{"formula": "GaN(0001) with 0.75 ML OH and 0.25 ML H₂O on top Ga sites", "case": "recoil ejection of Ga(OH) from the surface, 11.01 eV center-of-mass recoil of Ga(OH) along the outward normal, with its Ga atom 2.34 Å below the highest atom and 3 Ga-N bonds to the substrate, cell area 1.05 nm², T = 0 K, one trajectory", "xc": "r2SCAN molecular dynamics", "highest force resisting detachment of Ga(OH) from the surface [eV/Å]": 5.90, "outward normal displacement Δz of Ga(OH) at the force maximum [angstrom]": 1.02, "polar emission angle of Ga(OH) on clearing the surface [°]": 26, "in-plane centre-of-mass kinetic energy of the Ga(OH) group as it comes free [eV]": 0.15, "ro-vibrational KE of Ga(OH) upon detachment from the surface [eV]": 0.33, "E_kin of the slab at the instant the ejected Ga(OH) clears the surface [eV]": 2.05}